r2SCAN+D3(BJ) run on Hf2PtSeS3Te2 (Cm) finished: ΔH_mix relative to Hf2PtSe4Te2 (Cm) and Hf2PtS4Te2 (Cm) = 6.209 meV/atom